| Crystal | Symmetry | Case | Functional | Remark | Result |
|---|---|---|---|---|---|
| MoP | P-6m2 | vacancy-mediated Be diffusion, at a Mo lattice site with a paired Mo vacancy, rich limits bounded by the pure elements or by spontaneously forming vacancies, no competing compounds included | optB86b-vdW on r2SCAN geometries | the same calculation in r2SCAN missed its lab check; a structure wasn't relaxed in its final electronic state; an upper bound; diffusion in real samples may be far faster | diffusion activation energy at the equilibrium vacancy concentration under Mo-rich conditions 5.82 eV; diffusion activation energy at the equilibrium vacancy concentration under P-rich conditions 4.45 eV |
| Ti₃SiC₂ | P6₃/mmc | vacancy-mediated Ta diffusion, from substitutional Ta on the Si sublattice plus an Si vacancy, the most stable pair having Ta on an Ti site | optB86b-vdW on r2SCAN geometries | the same calculation in r2SCAN missed its lab check; diffusion in real samples may be far faster | activation energy of diffusion with equilibrium vacancies, referenced to bulk Si 3.33 eV |
| Al₃Ru₂ | I4/mmm | vacancy-mediated Cr diffusion, at a Ru lattice site with a paired Ru vacancy, rich limits bounded by the pure elements or by spontaneously forming vacancies, no competing compounds included | PBEsol on r2SCAN geometries | the same calculation in r2SCAN missed its lab check; an upper bound; diffusion in real samples may be far faster | diffusion activation energy at the equilibrium vacancy concentration under Ru-rich conditions 5.51 eV; diffusion activation energy at the equilibrium vacancy concentration under Al-rich conditions 3.83 eV |
| RhSi | Pnma | vacancy-mediated Cr diffusion, Rh-site species + V_Rh pair, cell setting b < a < c, chemical-potential range cut off by elemental precipitation or spontaneous vacancies, stability against other compounds not imposed | PBEsol on r2SCAN geometries | the same calculation in r2SCAN missed its lab check; an upper bound; diffusion in real samples may be far faster | diffusion activation energy at the equilibrium vacancy concentration under Rh-rich conditions 5.67 eV; diffusion activation energy at the equilibrium vacancy concentration under Si-rich conditions 3.90 eV |
| TiN | Fm-3m | Cd migration by the vacancy mechanism, on Ti's site, paired with a vacancy of Ti, rich limits set by the pure elements or spontaneous vacancies, ignoring other compounds | optB86b-vdW on r2SCAN geometries | the same calculation in r2SCAN missed its lab check; diffusion in real samples may be far faster | diffusion activation energy at the equilibrium vacancy concentration under Ti-rich conditions 6.04 eV; diffusion activation energy at the equilibrium vacancy concentration under N-rich conditions 3.52 eV |
| TiSi | Pnma | vacancy-mediated Rh diffusion, replacing silicon, paired with a silicon vacancy, axes b < c < a, rich limits from the pure elements or spontaneous vacancy formation, competing compounds not considered | PBEsol on r2SCAN geometries | the same calculation in r2SCAN missed its lab check; an upper bound; diffusion in real samples may be far faster | diffusion activation energy at the equilibrium vacancy concentration under Ti-rich conditions 3.12 eV; diffusion activation energy at the equilibrium vacancy concentration under Si-rich conditions 4.83 eV |
| MoSi₂ | I4/mmm | vacancy-mediated Hf diffusion, at a Mo lattice site with a paired Mo vacancy, rich limits bounded by the pure elements or by spontaneously forming vacancies, no competing compounds included | optB86b-vdW on r2SCAN geometries | the same calculation in r2SCAN missed its lab check; may not be converged with the cell's size; an upper bound; diffusion in real samples may be far faster | diffusion activation energy at the equilibrium vacancy concentration under Mo-rich conditions 9.31 eV; diffusion activation energy at the equilibrium vacancy concentration under Si-rich conditions 7.93 eV |
| VN | P-6m2 | vacancy-mediated Au diffusion, at a N lattice site with a paired N vacancy, rich limits bounded by the pure elements or by spontaneously forming vacancies, no competing compounds included | PBEsol on r2SCAN geometries | the same calculation in r2SCAN missed its lab check; an upper bound; diffusion in real samples may be far faster | diffusion activation energy at the equilibrium vacancy concentration under V-rich conditions 3.68 eV; diffusion activation energy at the equilibrium vacancy concentration under N-rich conditions 6.44 eV |
| Al | Fm-3m | vacancy-mediated Ti diffusion, on the Al sublattice, in a pair with one Al vacancy | RPBE on r2SCAN geometries | the same calculation in r2SCAN missed its lab check on differences between solutes | E_a for diffusion, equilibrium c_v 1.93 eV; Q at fixed vacancy concentration 1.38 eV |
| W | Pm-3n | vacancy-mediated Fe diffusion, on the W sublattice, in a pair with one W vacancy | optB86b-vdW on r2SCAN geometries | the same calculation in r2SCAN missed its lab check on differences between solutes | E_a for diffusion, equilibrium c_v 6.33 eV; Q at fixed vacancy concentration 2.72 eV |
| NbSi2 | P6222 | Ta migration by the vacancy mechanism, on Nb's site, paired with a vacancy of Nb, rich limits set by the pure elements or spontaneous vacancies, ignoring other compounds | PBEsol on r2SCAN geometries | the same calculation in r2SCAN missed its lab check; an upper bound; diffusion in real samples may be far faster | diffusion activation energy at the equilibrium vacancy concentration under Nb-rich conditions 8.85 eV; diffusion activation energy at the equilibrium vacancy concentration under Si-rich conditions 6.87 eV |
| Al₂Pt | Fm-3m | vacancy-mediated Si diffusion, at an Al lattice site with a paired Al vacancy, rich limits bounded by the pure elements or by spontaneously forming vacancies, no competing compounds included | PBEsol on r2SCAN geometries | the same calculation in r2SCAN missed its lab check; diffusion in real samples may be far faster | diffusion activation energy at the equilibrium vacancy concentration under Pt-rich conditions 2.52 eV; diffusion activation energy at the equilibrium vacancy concentration under Al-rich conditions 3.82 eV |
| AlTiN₂ | I4₁/amd | vacancy-mediated Sb diffusion, atomically ordered alloy, impurity substituting for nitrogen and paired with a vacant nitrogen site | optB86b-vdW on r2SCAN geometries | the same calculation in r2SCAN missed its lab check; diffusion in real samples may be far faster | activation energy of diffusion with equilibrium vacancies, referenced to N₂ 6.43 eV |
| AuAl2 | Fm-3m | Ta migration by the vacancy mechanism, on Al's site, paired with a vacancy of Al, rich limits set by the pure elements or spontaneous vacancies, ignoring other compounds | PBEsol on r2SCAN geometries | the same calculation in r2SCAN missed its lab check; diffusion in real samples may be far faster | diffusion activation energy at the equilibrium vacancy concentration under Au-rich conditions 2.34 eV; diffusion activation energy at the equilibrium vacancy concentration under Al-rich conditions 3.02 eV |
| MoN | Pnma | vacancy-mediated Cr diffusion, replacing molybdenum, paired with a molybdenum vacancy, axes b < c < a, rich limits from the pure elements or spontaneous vacancy formation, competing compounds not considered | RPBE on r2SCAN geometries | the same calculation in r2SCAN missed its lab check; the perfect host can distort, which makes this less sure; diffusion in real samples may be far faster | diffusion activation energy at the equilibrium vacancy concentration under Mo-rich conditions 2.76 eV; diffusion activation energy at the equilibrium vacancy concentration under N-rich conditions 2.32 eV |
| HfC | Fm-3m | vacancy-mediated Ir diffusion, at a C lattice site with a paired C vacancy, rich limits bounded by the pure elements or by spontaneously forming vacancies, no competing compounds included | DFT (r2SCAN) | this method missed its lab check; diffusion in real samples may be far faster | diffusion activation energy at the equilibrium vacancy concentration under Hf-rich conditions 3.17 eV; diffusion activation energy at the equilibrium vacancy concentration under C-rich conditions 4.62 eV |